Calculated properties

Formula; Symmetry; System; Method; Remark; Result
V8CO; P4/mmm; at 6 GPa; DFT-PBE; -; electronic density of states near the Fermi level (within about 0.2 eV) 1.263 states/eV per atom
Pt2ZnCoO4; P2/m; under biaxial strain of -2% in the (100) plane; DFT-PBEsol; -; "electronic density of states near the Fermi level (within about 0.2 eV) 0.587 states/eV per atom; E_strain 11.62 meV/atom; average in-plane stress (tensile positive) -8.679 GPa"
FeCo5Pd2; P3m1; -; DFT-r2SCAN; -; "electronic density of states near the Fermi level (within about 0.2 eV) 0.845 states/eV per atom; spin polarization near the Fermi level -66.45 %; largest on-site spin moment 2.926 Bohr magnetons"
MoSn2Te6; C2/m; -; DFT (LDA); -; electronic density of states near the Fermi level (within about 0.2 eV) 0.628 states/eV per atom
Mn2CoNi; P2/m; under biaxial strain of -2.4% in the (001) plane; DFT-PBEsol; -; "electronic density of states near the Fermi level (within about 0.2 eV) 1.513 states/eV per atom; average Fermi velocity 2.755 10⁵ m/s; E_strain 26.31 meV/atom; average in-plane stress (tensile positive) -18.27 GPa"
Ti2BSn; P63/mmc; -; WC; -; electronic density of states near the Fermi level (within about 0.2 eV) 0.352 states/eV per atom
Fe3CoPd2; P3m1; -; BLYP; -; "electronic density of states near the Fermi level (within about 0.2 eV) 1.069 states/eV per atom; spin polarization near the Fermi level -69.73 %; largest on-site spin moment 2.798 Bohr magnetons"
GdCu5; P6/mmm; +2% uniaxial strain along [11-20]; DFT-PBEsol; -; "electronic density of states near the Fermi level (within about 0.2 eV) 0.610 states/eV per atom; spin polarization near the Fermi level 3.79 %; largest on-site spin moment 6.824 Bohr magnetons; E_strain 1.748 meV/atom; uniaxial tensile stress (negative in compression) 2.250 GPa"
MoRu2Co3; P3m1; -; DFT-PBE; -; "electronic density of states near the Fermi level (within about 0.2 eV) 1.112 states/eV per atom; spin polarization near the Fermi level -6.83 %; largest on-site spin moment 1.348 Bohr magnetons"
CaCdSn2; P4/mmm; under biaxial strain of +2.4% in the (001) plane; RPBE; -; electronic density of states near the Fermi level (within about 0.2 eV) 0.416 states/eV per atom
Ti3CoPd2Ge3; Amm2; uniaxial [001] strain of +2%; DFT-PBEsol; -; electronic density of states near the Fermi level (within about 0.2 eV) 0.767 states/eV per atom
ordered Sn0.25Ge0.75; P3m1; under biaxial strain of +1.5% in the (11-20) plane; DFT-r2SCAN; -; "electronic density of states near the Fermi level (within about 0.2 eV) 0.051 states/eV per atom; E_strain 4.577 meV/atom; average in-plane stress (tensile positive) 2.018 GPa"
ordered Sn0.125Si0.375Ge0.5; P3m1; -; DFT-PBEsol; -; electronic density of states near the Fermi level (within about 0.2 eV) 0.092 states/eV per atom
TiHfCN; P4/mmm; under biaxial strain of +1% in the (001) plane; DFT-PBEsol; -; "electronic density of states near the Fermi level (within about 0.2 eV) 0.285 states/eV per atom; average Fermi velocity 6.830 10⁵ m/s; E_strain 4.481 meV/atom; average in-plane stress (tensile positive) 6.598 GPa"
TaReS3Se; P3m1; -; PBE+D3(BJ); -; "electronic density of states near the Fermi level (within about 0.2 eV) 0.704 states/eV per atom; spin polarization near the Fermi level 10.94 %; largest on-site spin moment 0.209 Bohr magnetons"
Ti4VCN4; R3m; -; DFT (LDA); -; electronic density of states near the Fermi level (within about 0.2 eV) 0.473 states/eV per atom
ordered Zn0.5Hg0.5Se; P-6m2; -; PBE+D3(BJ); doubtful; electronic density of states near the Fermi level (within about 0.2 eV) 0.241 states/eV per atom
ZrRuNiSi2; I-4m2; -; revPBE; -; electronic density of states near the Fermi level (within about 0.2 eV) 0.497 states/eV per atom
R8 Ge; R-3; -; DFT-r2SCAN; doubtful: the average over energy may be far from the value at the Fermi level itself, and can even change the other way; electronic density of states near the Fermi level (within about 0.2 eV) 0.093 states/eV per atom
Hf2TiVN4; P4mm; at 4 GPa; DFT-PBEsol; -; electronic density of states near the Fermi level (within about 0.2 eV) 0.484 states/eV per atom
Rb; Im-3m; -; AM05; -; "electronic density of states near the Fermi level (within about 0.2 eV) 0.887 states/eV per atom; average Fermi velocity 7.372 10⁵ m/s"
Ca2SnPBr3; P4/mmm; -; AM05; -; electronic density of states near the Fermi level (within about 0.2 eV) 0.109 states/eV per atom
ordered NiGe0.25Si0.75; R3; -; DFT-PBE; -; electronic density of states near the Fermi level (within about 0.2 eV) 0.359 states/eV per atom
T′-La2CuO4; I4/mmm; -; DFT-PBEsol; doubtful; electronic density of states near the Fermi level (within about 0.2 eV) 0.119 states/eV per atom